[r2SCAN+D3(BJ)] Ga8Se3S5 [P1], As substituting for Se (site 1 of 3), 1 in 6: cell parameter a = 3.649 Å, lattice parameter b = 6.324 Å, unit cell dimension c = 16.01 Å, ⟨d_NN⟩ (dopant site, 3-fold coordination) = 2.406 Å, relative change in mean atomic volume = -0.961 %
[DFT (r2SCAN)] trigonal Li6NCl3 [P-3m1], Se_{Cl} defect (site 1 of 2), 1 in 12: cell parameter a = 3.640 Å, unit cell dimension c = 12.32 Å, ⟨d_NN⟩ (dopant site, 6-fold coordination) = 2.440 Å, relative change in mean atomic volume = 0.670 %
[DFT (r2SCAN)] trigonal ZnCd2S2Te [P3m1], In_{Cd} defect (next to 4 S), 1 in 8: cell parameter a = 4.212 Å, unit cell dimension c = 10.48 Å, ⟨d_NN⟩ (dopant site, 4-fold coordination) = 2.554 Å, relative change in mean atomic volume = 1.610 %
[HSE06+D3] orthorhombic AuAsTe [Pca21] (remark: doubtful: a label or description may not fit the structure that was computed): cell parameter a = 6.021 Å, lattice parameter b = 8.301 Å, unit cell dimension c = 6.165 Å, mean interlayer spacing ⟨d⟩ = 8.301 Å